formula & symmetry & functional & result \\
\hline
cubic Ag2 Pd3 S1 & P4132, cubic & r²SCAN & unscreened Drude plasma frequency ħω_p 1.74 eV; absorptance averaged over the solar spectrum in the opaque limit 52 %; daylight transmittance of a 10 nm film 33 %; interband ε_2 averaged over 800–2500 nm 25 \\
tetragonal Nb1 Zn3 Zr4 & P4/mmm, tetragonal & r²SCAN & unscreened Drude plasma frequency ħω_p 3.70 eV; minimum unscreened plasma energy over polarizations 2.25 eV; energy of the lowest-lying plasmon 16.08 eV; absorptance averaged over the solar spectrum in the opaque limit 42 %; daylight transmittance of a 10 nm film 20 %; width of the hyperbolic frequency range 0.00 eV \\
tetragonal Cu2 Ru1 Zn5 & I4/mmm, tetragonal & r²SCAN & unscreened Drude plasma frequency ħω_p 5.21 eV; minimum unscreened plasma energy over polarizations 4.06 eV; energy of the lowest-lying plasmon 14.86 eV; plasmonic quality factor −ε_1/ε_2 at 633 nm 0.07; absorptance averaged over the solar spectrum in the opaque limit 39 %; daylight transmittance of a 10 nm film 26 % \\
rhombohedral Gd2Co7 & - & r²SCAN & unscreened Drude plasma frequency ħω_p 2.68 eV; minimum unscreened plasma energy over polarizations 2.51 eV; energy of the lowest-lying plasmon 13.81 eV; plasmonic quality factor −ε_1/ε_2 at 633 nm 0.05; absorptance averaged over the solar spectrum in the opaque limit 38 %; daylight transmittance of a 10 nm film 18 % \\
Sc3Rh4P4 & Immm & r²SCAN & unscreened Drude plasma frequency ħω_p 3.08 eV; minimum unscreened plasma energy over polarizations 1.96 eV; energy of the lowest-lying plasmon 19.65 eV; absorptance averaged over the solar spectrum in the opaque limit 51 %; daylight transmittance of a 10 nm film 22 %; width of the hyperbolic frequency range 0.00 eV \\
tetragonal Ga1 Ge4 La2 Rh3 & P-4m2, tetragonal & r²SCAN & unscreened Drude plasma frequency ħω_p 4.18 eV; minimum unscreened plasma energy over polarizations 2.50 eV; energy of the lowest-lying plasmon 15.22 eV; plasmonic quality factor −ε_1/ε_2 at 633 nm 0.17; absorptance averaged over the solar spectrum in the opaque limit 43 %; daylight transmittance of a 10 nm film 33 % \\
tetragonal Ca3 Mg1 Pd4 & P4/mmm, tetragonal & r²SCAN & unscreened Drude plasma frequency ħω_p 5.10 eV; minimum unscreened plasma energy over polarizations 4.80 eV; energy of the lowest-lying plasmon 9.38 eV; plasmonic quality factor −ε_1/ε_2 at 633 nm 1.3; absorptance averaged over the solar spectrum in the opaque limit 29 %; daylight transmittance of a 10 nm film 48 % \\
orthorhombic Ge4 La3 Pd2 Ru2 & Immm, orthorhombic & r²SCAN & unscreened Drude plasma frequency ħω_p 2.63 eV; minimum unscreened plasma energy over polarizations 2.44 eV; energy of the lowest-lying plasmon 12.98 eV; absorptance averaged over the solar spectrum in the opaque limit 49 %; daylight transmittance of a 10 nm film 32 %; width of the hyperbolic frequency range 0.00 eV \\